## CsRbAuCl [F-43m, cubic]
DFT-HSE06 results
ρ_calc: 5.004 g/cm³
mean NN distance: 3.649 Å
unit cell dimension a: 8.427 Å
⟨dNN⟩ (Cl site, 8-fold coordination): 3.649 Å